We ran HSE06 on a vacancy on the C site near the interface of SiO2 on the polar faces of 4H-polytype SiC, model 3 (site bound to 4 Si in 4H-SiC, 6.4 Å from interface 1, where its (0001) silicon face meets SiO2) (remark: one site in one model; this method missed its lab check) and found that its transition level above valence band of 4H-SiC (+2/+1) is 1.52 eV, its transition level below conduction band of 4H-SiC (+2/+1) is 1.61 eV, its transition level above valence band of amorphous SiO2 (+2/+1) is 3.96 eV, its transition level below conduction band of amorphous SiO2 (+2/+1) is 3.52 eV, its transition level above valence band of 4H-SiC (+1/0) is 1.60 eV and its transition level below conduction band of 4H-SiC (+1/0) is 1.53 eV. When interstitial H near the interface of Al2O3 on 4H-SiC(0001) (4.6 Å into the amorphous Al2O3 from interface 2, the C face, (000-1), of 4H-SiC against Al2O3, bonded to 1 O at charge +1, bonded to 1 O at charge -1) is calculated with TASK (remark: one site in one model; includes a wider rearrangement of the stack; involves a charge that breaks a bond of the interface's own; the H stays a proton, with its electrons on the stack's own atoms; not converged with the cell's size; its depth differs with its charge; the same calculation in HSE06 missed its lab check), the transition level above valence band of 4H-SiC (+1/-1) is 0.03 eV.